DFT results

InGaPAs (P3m1) was studied in PBEsol+D3, where its lowest zone-centre optic mode frequency (negative when imaginary) equals 44.68 cm^-1.